Calculated properties

Si3H8* → SiH3SiHSiH3* + H* on F-precovered, Si-terminated Mo3Si(110) (14.8 F/nm²) (in-plane cell area 1.35 nm²) was studied in r²SCAN+rVV10//rev-vdW-DF2 (remark: the same calculation in rev-vdW-DF2 missed its lab check on clean surfaces' barriers; the surface itself rearranges; counts from the reactant's rearranged layer; may include a further rebuilding of the surface), where its energy of the transition state relative to the gas-phase reactant equals 0.48 eV.
Nb(CH3)3Cl2(ads) → Nb(CH2)(CH3)2Cl2(ads) + H(ads) on Si-terminated NbSi2(10-12), CH3-precovered at 6.5 nm⁻² (in-plane cell area 1.53 nm²) was studied in RPBE//rev-vdW-DF2 (remark: the barrier may be far too high, as the path may not begin at the reactant's lowest pose; the saddle has no imaginary mode on a rigid slab; the surface itself rearranges; the layer rearranges into a higher form than its reference, and a lower one may exist; may include a further rebuilding of the surface), where its energy of the transition state relative to the gas-phase reactant equals 3.50 eV.
Within RPBE//rev-vdW-DF2, the reaction Cu(Me-amd)* → Cu* + Me-amd* on Al-terminated θ-CuAl2(001) precovered with 6.8 CH3 per nm² (1.46 nm² cell, Me-amd: N,N'-dimethylacetamidinate) (remark: the saddle has no imaginary mode on a rigid slab; the surface itself rearranges; the layer rearranges into a higher form than its reference, and a lower one may exist) is found to have an energy of the transition state relative to the gas-phase reactant of -0.89 eV.
Within RPBE//rev-vdW-DF2, Cl elimination from adsorbed Al(CH3)2Cl to adsorbed Al(CH3)2 on Al-terminated Al3Ta(110) already carrying 8.6 Cl/nm² (in-plane cell area 1.4 nm²) (remark: the layer has a lower arrangement that the search missed; the surface itself rearranges; the layer rearranges into a higher form than its reference, and a lower one may exist; may include a further rebuilding of the surface) is found to have an energy of the transition state relative to the gas-phase reactant of 3.28 eV.
the reaction Rh(hfac)(CO)2* → Rh(CF3C(O)CC(CF3)O)(CO)2* + H* on Rh(211) precovered with 5.6 CO per nm² (1.78 nm² cell, hfac: hexafluoroacetylacetonate) was studied in RPBE//rev-vdW-DF2, where its energy of the transition state relative to the gas-phase reactant equals 2.48 eV.
the reaction N2H4* → 2 NH2* on Ru(0001) precovered with 1.9 (MeCp) per nm² (in-plane cell area 1.59 nm²) was studied in RPBE//rev-vdW-DF2 (remark: any barrier to entering the layer is left out), where its energy of the transition state relative to the gas-phase reactant equals 0.08 eV.
the reaction SiH3N(CH3)2* → N(CH3)2* + SiH3* on Si-terminated PtSi(011) (axes b < a < c) precovered with 3.8 N(CH3)2 per nm² (1.58 nm² cell) was studied in r²SCAN+rVV10//rev-vdW-DF2 (remark: the same calculation in rev-vdW-DF2 missed its lab check on clean surfaces' barriers; any barrier to entering the layer is left out), where its energy of the transition state relative to the gas-phase reactant equals -0.26 eV.
Within RPBE//rev-vdW-DF2, dissociation of adsorbed SiHCl3 into SiHCl2* and Cl* on the Ru/Si-terminated (110) surface of CsCl-type RuSi at an O precoverage of 12.3 nm⁻² (in-plane cell area 0.97 nm²) (remark: the layer has a lower arrangement that the search missed; the barrier may be too high, as the path starts above the reactants' lowest state; the surface itself rearranges; counts from the reactant's rearranged layer; the top may be too high, as its layer is in a higher form than the reactant's; the search may have missed a lower arrangement of the layer; may include a further rebuilding of the surface) is found to have an energy of the transition state relative to the gas-phase reactant of 3.96 eV.
CH3OH* dissociation to CH3O* + H* on PF3/Mo(110) with 3.6 PF3 species/nm² (in-plane cell area 1.12 nm²) was studied in rev-vdW-DF2 (remark: this method missed its lab check on clean surfaces' barriers; any barrier to entering the layer is left out), where its energy of the transition state relative to the gas-phase reactant equals -0.76 eV.
the reaction Zn(iPr-amd)(C2H5)* → Zn(iPr-amd)* + C2H5* on Co(0001) (iPr-amd: N,N'-diisopropylacetamidinate) was studied in RPBE//rev-vdW-DF2, where its energy of the transition state relative to the gas-phase reactant equals 1.14 eV.
Within rev-vdW-DF2, the reaction SiH3Cl* → SiH2Cl* + H* on Si-terminated C54-TiSi2(111) precovered with 4.4 CH3CH(CH3)O per nm² (1.36 nm² cell) (remark: this method missed its lab check on clean surfaces' barriers; the layer has a lower arrangement that the search missed; the surface itself rearranges; counts from the reactant's rearranged layer; the top may be too high, as its layer is in a higher form than the reactant's; the search may have missed a lower arrangement of the layer; any barrier to entering the layer is left out) is found to have an energy of the transition state relative to the gas-phase reactant of 0.26 eV.
Within RPBE//rev-vdW-DF2, H elimination from adsorbed Ni(CH2CHCH2)2 to adsorbed Ni(CH2CHCH2)(CH2CHCH) on Si-terminated NiSi2(111) already carrying 7.8 H/nm² (in-plane cell area 1.15 nm²) (remark: the barrier may be too high, as the path starts above the reactants' lowest state; the layer rearranges into a higher form than its reference, and a lower one may exist) is found to have an energy of the transition state relative to the gas-phase reactant of 1.89 eV and an energy of the transition state less that on the clean surface, both relative to the gas of 1.99 eV.